With PBE+D3(BJ), we obtain for TiSSe (P-3m1) an electronic density of states near the Fermi level (within about 0.4 eV) of 0.397 states/eV per atom and an energy relative to the P-6m2 ordering with 0% unlike pairs of 0.551 meV atom⁻¹.
Calculations on PdNiSi2 (P2_1/m, no. 11) with PET-OMat-S (machine-learned potential) yield a Hill-averaged shear modulus G_H of 54.48 GPa and a VRH-averaged elastic modulus E of 146.0 GPa.